Simulation summary

DFT (r2SCAN) run on Ca3Al2Hf2SiO12 (I4122) finished: calculated density = 5.20 g/cm³, E_hull (compound itself excluded from the hull) = -19 meV per atom, cohesive energy = 6.75 eV/atom